Computed values

At the DFT-r2SCAN level, ordered Hf1.5Zr0.5Ge (Fmm2) shows a volume per atom of 19.4 Å³/atom.

According to r2SCAN+rVV10, Na2Tl3I3Br2 (I4/mmm) has a volume per atom of 39.3 Å³/atom.